DFT results

| crystal | system | functional | remark | defect charge q stable over the whole Si0.75Ge0.25 bandgap [e] |
|---|---|---|---|---|
| V_Si(H)_4 defect near the interface of a SiO2 overlayer on Si-strained Si0.75Ge0.25(110) | 2.9 Å from interface 1 on the Si0.75Ge0.25 side | HISS | one site in one model; shallow levels aren't counted | 0.00 |